ZnO, lithium on the zinc site paired with lithium on the zinc site, charge -1, spin 1/2, about C1 symmetry, nucleus: Zn with 4 O at 1.93 to 1.99 Å, 3.55 Å from the atom with the most spin / DD-PBE0 on HSE06 geometries / zinc-67 nuclear quadrupole coupling constant (NQCC) -9.18 MHz / spin density integrated over the atom's Voronoi cell -0.001 electrons